A-La2O3, Y–Y complex (Y_La–Y_La), charge -1, spin 1/2, about C1 symmetry, nucleus: La with 7 O at 2.31 to 2.77 Å, 6.65 Å from the atom with the most spin by r²SCAN on HSE06 geometries (remark: the defect's images may have set the spin's place; the isotropic part lacks core polarization) → A_iso(¹³⁹La) 13.5 MHz, ¹³⁹La dipolar hyperfine term A_dip (A∥ = A_iso + 2A_dip) -0.33 MHz